When CaSrSn2O6 [P4/mmm] (under 3 GPa pressure) is calculated with BLYP, the theoretical min. direct gap is 1.947 eV.